Computed values

amorphous SiO2 with 4.1 OH per nm², etch step (*O)2SiF2 + FNO(g) → (*O)SiF3 + *ONO (FNO breaking the Si-O back bond; once the site has reacted with 1 HF), at the Si that starts bonded to F at 1.57, F at 1.58, O at 1.60 and O at 1.61 Å, whose 1.61 Å bond breaks, 1.45 nm² cell | r2SCAN+rVV10 (remark: one patch of a glass that a learned potential made; one site of one small amorphous model; the surface is metastable, as it has a lower form; charges from the smooth valence density) | Σq_Bader (gas-derived atoms, products adsorbed) -0.57 e
β-Si3N4(0001) with 6.0 NH2 and 6.0 NH per nm², etch step (*N)2(*NH)SiF + H2S(g) → (*N)2SiF(SH)···*NH2 (H2S adding across the Si-N back bond (to *NH)), 1.50 nm² cell | r2SCAN+rVV10 (remark: charges from the smooth valence density) | Σq_Bader (gas-derived atoms, products adsorbed) -0.17 e